We ran r²SCAN on Ba2Pd3ZnGa4 in P-4m2 and found that its unscreened Drude plasma energy is 4.28 eV, its smallest eigenvalue of the unscreened plasma frequency tensor is 3.00 eV, its lowest plasmon energy is 11.31 eV, its localized surface plasmon resonance quality factor −ε<sub>1</sub>/ε<sub>2</sub> at 633 nm is 0.64, its α<sub>s</sub> (opaque sample) is 33 % and its visible light transmittance of a 10 nm film is 32 %. We ran r²SCAN on Mo<sub>3</sub>Ta<sub>2</sub> in R-3m and found that its unscreened Drude plasma energy is 6.26 eV, its smallest eigenvalue of the unscreened plasma frequency tensor is 5.77 eV, its lowest plasmon energy is 10.90 eV, its α<sub>s</sub> (opaque sample) is 36 %, its visible light transmittance of a 10 nm film is 17 % and its width of the hyperbolic region is 0.00 eV. We ran r²SCAN on GaVNi<sub>2</sub> in I4/mmm and found that its unscreened Drude plasma energy is 3.03 eV, its smallest eigenvalue of the unscreened plasma frequency tensor is 2.40 eV, its lowest plasmon energy is 16.63 eV, its α<sub>s</sub> (opaque sample) is 45 %, its visible light transmittance of a 10 nm film is 18 % and its width of the hyperbolic region is 0.00 eV. We ran r²SCAN on SnNi<sub>2</sub>Pr<sub>2</sub> in Immm and found that its unscreened Drude plasma energy is 3.22 eV, its smallest eigenvalue of the unscreened plasma frequency tensor is 2.97 eV, its lowest plasmon energy is 13.21 eV, its localized surface plasmon resonance quality factor −ε<sub>1</sub>/ε<sub>2</sub> at 633 nm is 0.04, its α<sub>s</sub> (opaque sample) is 43 % and its visible light transmittance of a 10 nm film is 23 %. We ran r²SCAN on Ga<sub>8</sub>Mg<sub>3</sub>Ca<sub>3</sub> in Immm and found that its unscreened Drude plasma energy is 4.19 eV, its smallest eigenvalue of the unscreened plasma frequency tensor is 3.00 eV, its lowest plasmon energy is 13.11 eV, its α<sub>s</sub> (opaque sample) is 38 %, its visible light transmittance of a 10 nm film is 15 % and its width of the hyperbolic region is 0.00 eV. When ZnAgPd<sub>6</sub> in C2/m is calculated with r²SCAN, the unscreened Drude plasma energy is 4.60 eV, the smallest eigenvalue of the unscreened plasma frequency tensor is 3.92 eV, the localized surface plasmon resonance quality factor −ε<sub>1</sub>/ε<sub>2</sub> at 633 nm is 0.48, the α<sub>s</sub> (opaque sample) is 34 %, the visible light transmittance of a 10 nm film is 24 % and the width of the hyperbolic region is 0.00 eV. When Cu<sub>4</sub>Sr<sub>2</sub>GeAs<sub>3</sub> in P-4m2 is calculated with r²SCAN, the unscreened Drude plasma energy is 3.03 eV, the smallest eigenvalue of the unscreened plasma frequency tensor is 2.19 eV, the lowest plasmon energy is 14.59 eV, the α<sub>s</sub> (opaque sample) is 48 %, the visible light transmittance of a 10 nm film is 53 % and the width of the hyperbolic region is 0.20 eV. When PtPd<sub>4</sub>MnP in P4/mmm is calculated with r²SCAN, the unscreened Drude plasma energy is 4.51 eV, the smallest eigenvalue of the unscreened plasma frequency tensor is 4.37 eV, the localized surface plasmon resonance quality factor −ε<sub>1</sub>/ε<sub>2</sub> at 633 nm is 0.05, the α<sub>s</sub> (opaque sample) is 41 %, the visible light transmittance of a 10 nm film is 19 % and the width of the hyperbolic region is 0.00 eV.